{"compound": "gaseous AsH2(NEt2)", "system": "name: (diethylamino)arsine", "method": "ωB97M-V//ωB97X-D3(BJ)", "remark": "the ion is at best metastable", "N 2p character of the excess-electron orbital in the relaxed anion [%]": 50, "As 4p character of the excess-electron orbital in the relaxed anion [%]": 32, "H 1s character of the excess-electron orbital in the relaxed anion [%]": 10}